PW91 run on NiCoGeSi [Pmn21, no. 31], (010) surface plane, slab thickness = 16.0 Å (remark: doubtful: it includes the strain energy of another functional's geometry) finished: surface energy γ = 2.01 J m⁻²
DFT-LDA run on VWO4 [Cmmm, no. 65], (010) surface plane, slab thickness = 6.7 Å finished: work function φ = 5.99 eV
DFT-LDA run on GaInTe2 [P3m1, no. 156] finished: calculated HOMO-LUMO energy gap ΔEHL = 0.158 eV
PW91 run on CaF2-type cobalt disilicide, neutral silicon antisite on the cobalt site (Si_Co), 24-atom cell, Co-rich growth conditions (remark: doubtful: it includes the strain energy of another functional's geometry) finished: ΔEf = 3.11 eV
DFT (PBEsol) run on PtNiGeSi [Pmn21], (100) surface, 7.1 Å film finished: surface energy γ = 1.70 J m⁻²
DFT (PBE) run on beta-manganese pyrovanadate [C2/m, no. 12] (remark: not the ground state) finished: formation energy = -2.09 eV per atom
PET-OMAD-S (machine-learned potential) run on In5AlAs6 [Cm, no. 8] finished: Debye temperature derived from elastic moduli = 244.5 K
DFT (PBEsol) run on Sn3Ge2 [P4/mbm, no. 127], (100) surface plane, slab thickness = 8.0 Å finished: density of electronic states g(E) within roughly 0.2 eV on either side of the Fermi level = 0.420 states/eV per atom
DFT (PBEsol) run on Hf2LaKO6 [I-42m, no. 121], (100) surface plane, slab thickness = 5.7 Å finished: ionisation energy = 5.29 eV
r2SCAN meta-GGA run on Ti2CN [R-3m, no. 166], (11-20) surface plane, slab thickness = 7.5 Å finished: density of electronic states g(E) within roughly 0.2 eV on either side of the Fermi level = 0.319 states/eV per atom
r2SCAN+D3(BJ) run on Bi2Sb4Te9 [Cm, no. 8] finished: formation energy = -0.18 eV per atom
HSE06@PBE run on Sb6SSe4Te4 [Cm, no. 8], two-dimensional (2D) nanosheet, 2 monolayers finished: calculated energy band gap = 0.69 eV
DFT (PBE) run on Cd3SeTe2 [C2] (remark: doubtful: the average over energy may be far from the value at the Fermi level itself, and can even change the other way) finished: density of electronic states g(E) within roughly 0.4 eV on either side of the Fermi level = 0.012 states/eV per atom
DFT (PBE) run on Sn2InAu, (110) slab, around 7 Å in thickness, indices relative to the ordered structure's axes, outermost In exchanged for Cu finished: calculated energy band gap = 0.00 eV
r2SCAN+D3(BJ) run on Al4P3As [I212121, no. 24] (remark: doubtful: it includes the strain energy of another functional's geometry) finished: formation energy = -0.69 eV per atom
DFT-LDA run on gallium(III) phosphide, (110) surface plane, slab thickness = 5.8 Å finished: surface energy γ = 1.07 J m⁻² [experiment: surface energy = 0.94 J/m² ((110) face, fracture energy, fracture experiments)]
DFT (PBE) run on Y2CO [R-3m], (10-10) surface, 4.0 Å film (remark: doubtful: it includes the strain energy of another functional's geometry) finished: surface energy γ = 1.84 J m⁻²
TPSS run on yttrium niobate [P21, no. 4], neutral interstitial lithium (Li_i), supercell of 24 atoms finished: total magnetization of the cell = 0.979 Bohr magnetons, maximum atom-resolved spin moment = 0.362 Bohr magnetons
DFT (PBEsol) run on SnCu3, (0001) slab, thickness: approx. 8 Å finished: a-axis lattice constant = 5.493 Å, nearest-neighbor distance averaged over all atoms = 2.607 Å, separation of the outermost nuclei along the surface normal = 6.736 Å
PBE+D3 run on BeSiP2 [R3m, no. 160], (11-20) surface plane, slab thickness = 10.8 Å finished: calculated energy band gap = 0.19 eV
PBE+D3 run on Ga2SeS [P3m1] finished: average volume per atom = 23.6 Å^3/atom
HSE06@PBE run on AgYSe2 [P3m1, no. 156], (11-20) surface plane, slab thickness = 4.1 Å finished: ionisation energy = 6.00 eV
r2SCAN meta-GGA run on MgZnSe2 [R-3m] finished: formation energy = -0.98 eV per atom
HSE06@PBE run on B3 beryllium telluride, (110) surface plane, slab thickness = 9.9 Å finished: ionisation energy = 5.62 eV